Computed values

amorphous In-Zn oxide (In:Zn = 5:1), In atom (bonded to 6 O; to 7 O without the defect; 2.93 Å from the defect) at interstitial H (charge -1; as a hydroxyl; nearest metals Zn at 2.4 Å, In at 2.6 Å, In at 2.6 Å, In at 2.7 Å and In at 2.9 Å) / r2SCAN (remark: such values missed their lab check, which had only other elements; a learned potential made the glass; metals trap two of the electrons, and in HSE06 such forms are almost never as stable as charge +1; includes a lasting rearrangement of the glass) / quadrupole coupling C_Q of ¹¹⁵In: 185 MHz / field-gradient asymmetry η: 0.68
a-In–Ga–Zn–O with cation ratio In:Ga:Zn = 10:1:1, In atom (bonded to 6 O; 3.90 Å from the defect) at an O vacancy (charge 0; the missing O was bonded to 2 In and 1 Ga; nearest metals Ga at 1.5 Å, In at 1.6 Å, In at 2.3 Å, In at 3.2 Å and In at 3.5 Å) / HSE06 on r2SCAN geometries (remark: such values missed their lab check, which had only other elements; a learned potential made the glass) / quadrupole coupling C_Q of ¹¹⁵In: -179 MHz
a-InZnO (In:Zn = 2:1), In atom (bonded to 4 O; 3.63 Å from the defect) at an O vacancy holding one H (charge -1; as H on metal; the missing O was bonded to 4 In; nearest metals In at 1.7 Å, In at 2.4 Å, In at 2.5 Å, In at 2.5 Å and Zn at 2.8 Å) / r2SCAN (remark: such values missed their lab check, which had only other elements; a learned potential made the glass; it may ionize in a larger cell; metals trap two of the electrons, and in HSE06 such forms are almost never as stable as charge +1; includes a lasting rearrangement of the glass) / quadrupole coupling C_Q of ¹¹⁵In: 301 MHz / field-gradient asymmetry η: 0.35
a-InGaO (In:Ga = 2:1), In atom (bonded to 5 O at 2.07 to 2.25 Å), defect-free, melt-quenched sample 4 / r2SCAN with semicore states (remark: such values missed their lab check, which had only other elements; a learned potential made the glass) / quadrupole coupling C_Q of ¹¹⁵In: -298 MHz
amorphous In-Ga-Zn oxide (In:Ga:Zn = 3:2:1), In atom (bonded to 6 O at 2.11 to 2.25 Å), defect-free, quenched sample 3 / r2SCAN with semicore states (remark: such values missed their lab check, which had only other elements; a learned potential made the glass) / quadrupole coupling C_Q of ¹¹⁵In: 224 MHz
a-InGaO (In:Ga = 3:1), In atom (bonded to 5 O; to 6 O without the defect; 2.68 Å from the defect) at an O vacancy (charge 0; the missing O was bonded to 3 In and 1 Ga; nearest metals Ga at 1.6 Å, In at 2.0 Å, In at 2.3 Å, In at 2.7 Å and Ga at 3.4 Å) / LAK on r2SCAN geometries (remark: such values missed their lab check, which had only other elements; a learned potential made the glass; it may ionize in a larger cell) / quadrupole coupling C_Q of ¹¹⁵In: -193 MHz
a-In–Ga–Zn–O with cation ratio In:Ga:Zn = 5:1:3, In atom (bonded to 5 O at 2.08 to 2.32 Å) (the higher in coupling of 2 such), defect-free, melt-quenched sample 6 / r2SCAN with semicore states (remark: such values missed their lab check, which had only other elements; a learned potential made the glass) / quadrupole coupling C_Q of ¹¹⁵In: 326 MHz
amorphous In-Ga-Zn oxide (In:Ga:Zn = 2:3:1), In atom (bonded to 6 O; 2.67 Å from the defect) at an O vacancy holding two H (charge +2; as one H on metal and a hydroxyl; the missing O was bonded to 1 In, 2 Ga and 1 Zn; nearest metals Ga at 1.8 Å, Ga at 2.3 Å, In at 2.4 Å, Zn at 2.8 Å and Ga at 3.4 Å) / r2SCAN (remark: such values missed their lab check, which had only other elements; a learned potential made the glass) / quadrupole coupling C_Q of ¹¹⁵In: 243 MHz / field-gradient asymmetry η: 0.18
a-InZnO (In:Zn = 1:2), In atom (bonded to 6 O; 2.25 Å from the defect) at an O vacancy with two H 4.1 and 4.2 Å away (charge 0; as two H on metals; the missing O was bonded to 4 In; the metals nearest to the vacant site are In at 2.3 Å, In at 2.6 Å, In at 2.6 Å, In at 2.8 Å and Zn at 3.0 Å) / r2SCAN (remark: such values missed their lab check, which had only other elements; a learned potential made the glass) / quadrupole coupling C_Q of ¹¹⁵In: -130 MHz / field-gradient asymmetry η: 0.65
a-InZnO (In:Zn = 1:3), In atom (bonded to 6 O; 3.52 Å from the defect) at an O vacancy (charge 0; the missing O was bonded to 2 In and 1 Zn; nearest metals Zn at 1.2 Å, In at 1.9 Å, In at 2.1 Å, Zn at 3.2 Å and Zn at 3.4 Å) / HSE06 on r2SCAN geometries (remark: such values missed their lab check, which had only other elements; a learned potential made the glass; the sign means little, as η is near 1) / quadrupole coupling C_Q of ¹¹⁵In: 81 MHz
a-InZnO (In:Zn = 1:1), In atom (bonded to 5 O; 3.93 Å from the defect) at interstitial H (charge -1; as H on metal; nearest metals Zn at 1.7 Å, In at 1.9 Å, Zn at 2.9 Å, Zn at 3.3 Å and Zn at 3.4 Å) / HSE06 on r2SCAN geometries (remark: such values missed their lab check, which had only other elements; a learned potential made the glass; usually not the lowest form at this charge; includes a lasting rearrangement of the glass) / quadrupole coupling C_Q of ¹¹⁵In: -177 MHz
a-In–Ga–Zn–O with cation ratio In:Ga:Zn = 1:4:1, In atom (neighbours O at 2.05, 2.08, 2.12, 2.19 and 2.26 Å; nearest metal Zn at 3.04 Å; 2.79 Å from the defect) at an O vacancy (charge +2; the missing O was bonded to 2 In and 1 Ga; nearest metals In at 2.3 Å, Ga at 2.7 Å, In at 2.8 Å, Ga at 3.1 Å and Ga at 3.3 Å) / HSE06 on r2SCAN geometries (remark: such values missed their lab check, which had only other elements; a learned potential made the glass) / quadrupole coupling C_Q of ¹¹⁵In: 180 MHz / field-gradient asymmetry η: 0.31
underdense amorphous InGaZnO4 of density 4.75 g/cm³, In atom (bonded to 4 O and 1 H; to 5 O without the defect; 2.26 Å from the defect) at an O vacancy holding one H (charge +1; as H on metal; the missing O was bonded to 2 In and 1 Ga; nearest metals Ga at 1.7 Å, In at 2.2 Å, In at 2.3 Å, Ga at 3.0 Å and Zn at 3.1 Å) / r2SCAN (remark: such values missed their lab check, which had only other elements; a learned potential made the glass) / quadrupole coupling C_Q of ¹¹⁵In: 298 MHz / field-gradient asymmetry η: 0.53
amorphous In-Ga oxide (In:Ga = 1:1), In atom (bonded to 6 O at 2.06 to 2.48 Å), defect-free, quenched sample 5 / r2SCAN with semicore states (remark: such values missed their lab check, which had only other elements; a learned potential made the glass) / quadrupole coupling C_Q of ¹¹⁵In: -164 MHz
amorphous In-Ga-Zn oxide (In:Ga:Zn = 2:1:2), In atom (bonded to 6 O; 3.86 Å from the defect) at interstitial H (charge -1; as a hydroxyl; nearest metals Zn at 2.6 Å, Zn at 2.7 Å, In at 2.7 Å, Ga at 3.0 Å and Zn at 3.2 Å) / r2SCAN (remark: such values missed their lab check, which had only other elements; a learned potential made the glass; it may ionize in a larger cell; metals trap two of the electrons, and in HSE06 such forms are almost never as stable as charge +1; includes a lasting rearrangement of the glass) / quadrupole coupling C_Q of ¹¹⁵In: 119 MHz / field-gradient asymmetry η: 0.25
a-In–Ga–Zn–O with cation ratio In:Ga:Zn = 3:1:1, In atom (bonded to 5 O; 3.35 Å from the defect) at interstitial H (charge -1; as H on metal; nearest metals Zn at 1.6 Å, Ga at 1.8 Å, In at 3.1 Å, In at 3.3 Å and In at 3.3 Å) / LAK on r2SCAN geometries (remark: such values missed their lab check, which had only other elements; a learned potential made the glass; usually not the lowest form at this charge) / quadrupole coupling C_Q of ¹¹⁵In: 223 MHz